DFT results

vulcanite CuTe (Pmmn), neutral Cu vacancy, 32-atom cell; r²SCAN+D3(BJ)-ATM; density of states within about 0.4 eV of the Fermi level: 0.406 states/eV per atom
trigonal Zr₃C₂N (P3̄1m), S_C center (site 1 of 3), 1 in every 12 substituted; DFT (PBEsol); density of states within about 0.4 eV of the Fermi level: 0.345 states/eV per atom
TaNb3PN3 (Pm); revTPSS; density of states within about 0.4 eV of the Fermi level: 0.146 states/eV per atom
Ti4CN3 (Pm-3m), Nb substituting for Ti (next to 6 N), 6.25% Nb; DFT (PBEsol); density of states within about 0.4 eV of the Fermi level: 0.370 states/eV per atom
MoTe₂, nanosheet; DFT (PBE); density of states within about 0.4 eV of the Fermi level: 0.293 states/eV per atom
monoclinic Ti₂HfCN₂ (Cm), at a (112̄0) biaxial strain of -1.5%; DFT (PBEsol); density of states within about 0.4 eV of the Fermi level: 0.327 states/eV per atom
NbMo2 (P-3m1), neutral Mo-on-Nb antisite, 27-atom cell; DFT (r2SCAN); density of states within about 0.4 eV of the Fermi level: 0.531 states/eV per atom
trigonal TaMnSi (P31m); revPBE; density of states within about 0.4 eV of the Fermi level: 0.661 states/eV per atom; spin polarisation near the Fermi level: 20.64 %; largest spin moment on one atom: 0.707 μB